Computed values

## AuLaOTe (P4/nmm, #129)
r2SCAN meta-GGA results
magnetization M: 0.00 μ_B/atom

## HCl (R3, #146)
r2SCAN+rVV10 results
magnetization M: 0.00 μ_B/atom

## Li2Sb (Cmcm)
r2SCAN+rVV10 results
magnetization M: 0.00 μ_B/atom

## Rh2BiSb (P-6m2)
r2SCAN meta-GGA results
magnetization M: 0.00 μ_B/atom

## PbBiO2I (Cmcm)
r2SCAN meta-GGA results
magnetization M: 0.00 μ_B/atom

## BaBe2B2N4 (Amm2)
r2SCAN meta-GGA results
magnetization M: 0.00 μ_B/atom

## BiCaH (P4/nmm, #129)
r2SCAN meta-GGA results
magnetization M: 0.00 μ_B/atom

## MgP2O6 (P43212)
r2SCAN+rVV10 results
magnetization M: 0.00 μ_B/atom

## ordered Sr0.75Ca0.25Sn4 (Imm2, #44)
r2SCAN meta-GGA results
magnetization M: 0.00 μ_B/atom

## RbAuTe (P63/mmc)
r2SCAN+rVV10 results
magnetization M: 0.00 μ_B/atom

## HfTe3 (C2/m, #12)
rev-vdW-DF2 results
magnetization M: 0.00 μ_B/atom

## BaRu2P2 (I4/mmm)
r2SCAN meta-GGA results
magnetization M: 0.00 μ_B/atom

## PdYb (P213, #198)
r2SCAN+rVV10 results
remark: the magnetic order is undecided
magnetization M: 0.00 μ_B/atom

## Nb2BCl2 (P-3m1, #164)
r2SCAN+rVV10 results
magnetization M: 0.00 μ_B/atom

## Na3N (R-3m, #166)
r2SCAN meta-GGA results
magnetization M: 0.00 μ_B/atom

## YSF (P63/mmc)
r2SCAN meta-GGA results
magnetization M: 0.00 μ_B/atom

## ordered In0.5Ga1.5O3 (Cm, #8)
r2SCAN+rVV10 results
magnetization M: 0.00 μ_B/atom

## TaSmRa2O6 (Fm-3m, #225)
r2SCAN meta-GGA results
remark: 4f moments left out
magnetization M: 0.00 μ_B/atom

## Bi6NiBr (Cm, #8)
r2SCAN meta-GGA results
magnetization M: 0.00 μ_B/atom

## CaOsH8 (P422)
r2SCAN meta-GGA results
magnetization M: 0.00 μ_B/atom

## HfZr2O (P63/mmc)
r2SCAN meta-GGA results
magnetization M: 0.00 μ_B/atom

## TaScC2 (P4/mmm, #123)
r2SCAN meta-GGA results
magnetization M: 0.00 μ_B/atom

## RuHf6Sb2 (P-62m, #189)
r2SCAN meta-GGA results
magnetization M: 0.00 μ_B/atom

## CdTa2Mg6C (P-3m1, #164)
r2SCAN meta-GGA results
magnetization M: 0.00 μ_B/atom